Computed values

| Crystal | Case | Theory | Remark | Result |
|---|---|---|---|---|
| surface reaction Al(CH3)2* → Al(CH3)* + CH3* on η2 CuAl(001) (Al/Cu termination, b < c < a setting) | - | rev-vdW-DF2 | - | Al-C distance in the transition state (breaking bond) 3.56 Å; magnitude of the transition state's imaginary frequency (rigid slab) 54 cm-1; zero-point correction to the forward barrier -0.01 eV |
| the reaction Al(EtCp)(CH3)* → Al(EtCp)* + CH3* on Al-terminated Ni2Al3(10-11) | - | rev-vdW-DF2 | the barrier may be too low, as DFT didn't follow the whole path | Al-C distance in the transition state (breaking bond) 2.61 Å; magnitude of the transition state's imaginary frequency (rigid slab) 57 cm-1; net Bader charge on the adsorbate in the transition state -0.82 e; zero-point correction to the forward barrier 0.05 eV |
| reaction Al(CH3)2Cl* → Al(CH3)Cl* + CH3* on Al-terminated γ-TiAl(110) precovered with 17.5 Al per nm² | surface cell area 1.37 nm² | rev-vdW-DF2 | the barrier may be too high, as the path starts above the reactants' lowest state | Al-C distance in the transition state (breaking bond) 2.73 Å; magnitude of the transition state's imaginary frequency (rigid slab) 39 cm-1; net Bader charge on the adsorbate in the transition state -1.04 e; zero-point correction to the forward barrier -0.01 eV |
| reaction Al(CH3CH(CH2)CH3)I2* → AlI2* + CH3CH(CH2)CH3* on Al/Cu-terminated θ-CuAl2(101) | - | rev-vdW-DF2 | - | Al-C distance in the transition state (breaking bond) 2.12 Å; magnitude of the transition state's imaginary frequency (rigid slab) 84 cm-1; net Bader charge on the adsorbate in the transition state -0.18 e; zero-point correction to the forward barrier -0.03 eV |
| the reaction Al(CH3)* + H* → Al* + CH4* on Pt(111) | - | rev-vdW-DF2 | - | Al-C distance in the transition state (breaking bond) 2.12 Å; C-H distance in the transition state (forming bond) 1.44 Å; magnitude of the transition state's imaginary frequency (rigid slab) 1167 cm-1; net Bader charge on the adsorbate in the transition state 1.71 e; zero-point correction to the forward barrier 0.01 eV |